Tl2TiO5 in Pnma, #62
functional: r2SCAN+rVV10
theoretical density: 8.40 g/cm^3
formation energy with respect to competing phases: 76 meV per atom
atomisation energy per atom: 4.72 eV atom⁻¹

spinel ZnSc2Se4
functional: r2SCAN+rVV10
theoretical density: 4.75 g/cm^3
formation energy with respect to competing phases: 14 meV per atom
atomisation energy per atom: 4.61 eV atom⁻¹

Sr3Ir2O7 in P2/c, #13
functional: DFT-r2SCAN
theoretical density: 7.94 g/cm^3
formation energy with respect to competing phases: 31 meV per atom
atomisation energy per atom: 5.32 eV atom⁻¹

Zr8Zn24H in P4/mmm
functional: DFT-r2SCAN
theoretical density: 7.25 g/cm^3
atomisation energy per atom: 2.80 eV atom⁻¹
D(EF): 0.578 per eV per atom

Ag2VO4 in R-3m, no spin
functional: DFT-r2SCAN
theoretical density: 6.11 g/cm^3
atomisation energy per atom: 4.43 eV atom⁻¹
D(EF): 0.689 per eV per atom

CoB in Cmcm, #63
functional: DFT-r2SCAN
theoretical density: 7.58 g/cm^3
atomisation energy per atom: 5.73 eV atom⁻¹
D(EF): 0.299 per eV per atom
measured: CoB (Pnma): density 7.25 g/cm³ (single crystal, 291 K, specific gravity)

YAlO3 in Pnma, #62
functional: DFT-r2SCAN
theoretical density: 5.35 g/cm^3
formation energy with respect to competing phases: -2 meV per atom
atomisation energy per atom: 6.89 eV atom⁻¹
measured: density 5.37 g/cm³ (298 K, Ce-activated)

Ba5(BO3)3Br in P6_3/m, #176
functional: DFT-r2SCAN
theoretical density: 4.74 g/cm^3
formation energy with respect to competing phases: 116 meV per atom
atomisation energy per atom: 5.98 eV atom⁻¹

Ca5Ni2O9 in P321, #150
functional: r2SCAN+U+rVV10
theoretical density: 4.14 g/cm^3
formation energy with respect to competing phases: 23 meV per atom

PbSc2ZrS6 in C2/m, #12
functional: r2SCAN+rVV10
theoretical density: 3.95 g/cm^3
formation energy with respect to competing phases: 12 meV per atom
atomisation energy per atom: 5.37 eV atom⁻¹

AuTaV2O8 in C2/m, #12
functional: r2SCAN+U
theoretical density: 4.59 g/cm^3
formation energy with respect to competing phases: 52 meV per atom

WMo2N3 in P4/mmm, #123
functional: DFT-r2SCAN
theoretical density: 10.09 g/cm^3
formation energy with respect to competing phases: 72 meV per atom
atomisation energy per atom: 6.06 eV atom⁻¹
D(EF): 0.34 per eV per atom

Y17MnGa5HfO36 in Cm, #8
functional: DFT-r2SCAN
theoretical density: 5.62 g/cm^3
formation energy with respect to competing phases: 12 meV per atom
atomisation energy per atom: 6.71 eV atom⁻¹

InN in Pm-3n, #223
functional: r2SCAN+rVV10
theoretical density: 5.64 g/cm^3
formation energy with respect to competing phases: 173 meV per atom
atomisation energy per atom: 3.70 eV atom⁻¹
measured: InN (P63mc): density 6.88 g/cm³, cohesive energy 3.86 eV per atom (heats of formation)

CsOs16Si14Sb2 in I4/mmm, #139
functional: DFT-r2SCAN
theoretical density: 12.71 g/cm^3
formation energy with respect to competing phases: 62 meV per atom
atomisation energy per atom: 6.39 eV atom⁻¹
D(EF): 0.29 per eV per atom

Y3BiO6 in Ia-3, #206
functional: DFT-r2SCAN
theoretical density: 6.14 g/cm^3
formation energy with respect to competing phases: 40 meV per atom
atomisation energy per atom: 6.36 eV atom⁻¹

Co2AlB2 in C2/m
functional: DFT-r2SCAN
theoretical density: 6.35 g/cm^3
formation energy with respect to competing phases: 55 meV per atom
atomisation energy per atom: 5.36 eV atom⁻¹
D(EF): 0.25 per eV per atom

Ba7Ca8ZnO16 in Pmn2_1, #31
functional: r2SCAN0
theoretical density: 4.80 g/cm^3

NiAl7 in Fm-3m, #225
functional: DFT-r2SCAN
theoretical density: 3.46 g/cm^3
formation energy with respect to competing phases: 111 meV per atom
atomisation energy per atom: 3.82 eV atom⁻¹
D(EF): 0.41 per eV per atom

AcNiGe in P4/nmm, #129
functional: DFT-PBEsol
theoretical density: 9.11 g/cm^3
D(EF): 0.74 per eV per atom

MgIn10Se10S6 in R3m, #160
functional: r2SCAN+rVV10
theoretical density: 5.19 g/cm^3
formation energy with respect to competing phases: 28 meV per atom
atomisation energy per atom: 3.47 eV atom⁻¹

LiCa2CeSeS3 in Amm2, #38
functional: DFT-r2SCAN
theoretical density: 3.52 g/cm^3
formation energy with respect to competing phases: 27 meV per atom
atomisation energy per atom: 4.85 eV atom⁻¹

CsTlMgSnO4 in R3c, #161
functional: DFT-r2SCAN
theoretical density: 5.96 g/cm^3
formation energy with respect to competing phases: 92 meV per atom
atomisation energy per atom: 4.19 eV atom⁻¹

La2CuGaO6 in P2_1/c, #14
functional: DFT-r2SCAN
theoretical density: 7.22 g/cm^3
formation energy with respect to competing phases: 10 meV per atom
atomisation energy per atom: 5.77 eV atom⁻¹